First-principles data

compound & case & theory & remark & result \\
\hline
fluorinated bixbyite Y2O3(111) at a bridging F coverage of 3.1 nm⁻² & surface Y atom (bonded to 5 O, and to F of the adsorbate; 1.5 Å below the adsorbate-free surface's top heavy atom) beside reacted hexafluoroacetylacetone (enol) (split into C5HF6O2 (on Y) and H (on O)), areal coverage of 0.52 per square nanometer & r2SCAN ΔSCF on r2SCAN+rVV10 geometries & its lab check passed, but had no case like this; other products may be lower; less sure for a transition metal in a compound & ΔEB(Y 3d5/2) relative to the substrate line 0.43 eV; initial-state part of BE(Y 3d5/2) − BE(substrate Y 3d5/2) 0.42 eV; final-state term of ΔEB(Y 3d5/2) relative to the substrate peak 0.01 eV \\
adsorbate-free Mo (110) facet & C atom (bonded to 3 H and Pt, and to Mo of the surface; one of 2 alike) of intact adsorbed Pt(MeCp)Me3, areal coverage of 0.89 per square nanometer & RPBE ΔSCF on r2SCAN+rVV10 geometries & not checked against measurements; partly dissociated, with a bond stretched by over 18% & C 1s XPS chemical shift vs. C bonded to 3 H and Pt in gas-phase (MeCp)PtMe3 (adsorbate-free surface work function added) -0.78 eV \\
added La atom in a-W39Si23N38 & inserted into the largest voids, then relaxed, average over sites & DFT (r2SCAN) & a learned potential made the glass & Bader charge of La at rest 1.75 e; V_Bader(La) at the energy minimum 18.9 Å^3; magnetic moment on La at its relaxed site 0 μ_B; relaxed NN distance around La 2.38 Å \\
oxidation of the Si–Ge bond in Si(GeH3)3-GeH3 (a cluster model of SiGe) by aqueous H2O2 in the presence of HCl & +3 explicit H2O, [preassociated etchant] = 1 M, one-step oxidation & ωB97M-V/C-PCM//B3LYP-D4 & this method missed its lab check & complexation free energy at 25 °C (reactant complex minus separated reactants) 55.1 kJ/mol; ΔG of the product complex vs. separated reactants (25 °C) -370.4 kJ/mol \\